First-principles data

harmonic transition-state theory on rev-vdW-DF2 gives the reaction Rh(Me-amd)(CO)2* → Rh(Me-amd)(CO)* + CO* on Rh(111) precovered with 5.1 C2H5 per nm² (1.57 nm² cell, Me-amd: N,N'-dimethylacetamidinate) (remark: this method missed its lab check on clean surfaces' barriers; a ligand is bound by another atom than usual; may be too fast, as any rise to the separated fragments isn't counted) a log10 of the rate constant of the forward reaction in s⁻¹ at 200 °C of 12.4, a log10 of the rate constant of the forward reaction in s⁻¹ at 300 °C of 12.6 and a log10 of the rate constant of the forward reaction in s⁻¹ at 400 °C of 12.7. RPBE on rescaled r2SCAN geometries gives one chlorine atom introduced into the amorphous Ta75Si25 structure (in one cell, at the highest saddle of the easiest endless path, with nearby atoms Ta 2.33, Ta 2.34, Ta 2.40, Ta 2.41, Ta 2.95 Å away, without zero-point energy) (remark: not checked against measurements; for H in metallic glasses such barriers are mostly above the measured ones; a learned potential made the glass) a per-atom activation energy of the permeation coefficient with Cl2 gas as the reference state of 3.07 eV. rev-vdW-DF2 with spin-orbit coupling gives AbC/BcA-stacked HfSSe over HfS2 (Se, Hf and S planes from the bottom up) (stacking sequence read from the bottom up, capital letters denote anions, lattice-matched by strain) (remark: not checked against measurements) an Ev(Γ) vs. top-surface vacuum level of -5.692 eV, a fraction of the VBM probability density in layer 1 from the bottom of 0.00 %, a fraction of the VBM probability density in layer 2 from the bottom of 100 %, an energy of the conduction band bottom at M with the top-side vacuum level set to zero of -5.354 eV, a layer-resolved CBM weight (layer 1, numbered bottom to top) of 68 % and a layer-resolved CBM weight (layer 2, numbered bottom to top) of 32 %. optB88-vdW//rev-vdW-DF2 predicts that the reaction Hf(MeCp)* → Hf* + (MeCp)* on Hf/N-terminated HfN(100) (remark: the same calculation in rev-vdW-DF2 missed its lab check; DFT didn't follow the whole path) has an energy barrier for the surface reaction from the adsorbed initial state of 1.17 eV. ωB97X-D3(BJ) gives the homogeneous gas reaction in which AlHCl2 and BH3 swap ligands to yield AlH2Cl and BH2Cl a new Al–H bond length in the first product of 1.57 angstrom, a Mayer bond index for the Al-H bond formed in the first product of 0.95 and a q_Al (Hirshfeld, product 1) of 0.52 e. HSE06 band edges on the r2SCAN+rVV10 line-up predicts that a polar o-phase (Pca21) Hf0.5Zr0.5O2 (111) layer between two grounded Pt (111) contacts (6 cation planes thick, ordered alloy, fcc Pt strained to fit the film, abrupt single-domain model, polarization counted from cubic fluorite, with Al in place of all the outermost cations and 1/2 O removed for each outermost cation at its top interface, polarized toward the top interface) (remark: this method missed its lab check; an electrode reconstructed) has an electron SBH at the interface on the tail side of the polarization vector of 2.86 eV, an electron barrier height for polarization directed toward the interface of 3.32 eV, a hole injection barrier at the electrode from which the polarization points away of 2.90 eV and a Φp (P pointing toward the interface) of 2.44 eV. HSE06 hybrid DFT gives Re on Zn's site in Zn2SnO4 in P4122 (on the 4a site with 6 O neighbours at a mean 2.13 Å) (remark: spin-orbit coupling matters here, and is left out; less sure for a partly filled d or f shell; the host's gap may be too narrow) a transition level (4+/3+) above Ev of 0.62 eV, a transition level (4+/3+) below Ec of 2.69 eV, a triple donor level (3+/2+) above Ev of 1.11 eV and a triple donor level (3+/2+) below Ec of 2.20 eV. LAK on r2SCAN geometries gives an O atom (bonded to 2 In and 1 Ga; 2.85 Å from the defect) at an O vacancy (charge +2; the missing O was bonded to 2 In, 1 Ga and 1 Zn; nearest metals In at 2.3 Å, Zn at 2.3 Å, In at 2.9 Å, Ga at 2.9 Å and Ga at 3.4 Å) in non-crystalline In–Ga–Zn oxide with [In]:[Ga]:[Zn] = 2:3:1 (remark: such values missed their lab check; a learned potential made the glass) an oxygen-17 quadrupolar coupling C_Q of 4.64 MHz.